Calculated properties

In experiments on Al0.5In0.5N (alloy, wurtzite, P63mc), the optical gap is 2.56 eV (film, sputtered on sapphire, degenerate n-type 10^20-10^21 cm-3, Burstein-Moss shifted). Calculations on AlInN2 [P3m1, trigonal] with GLLB-SC yield a computed band gap of 2.05 eV.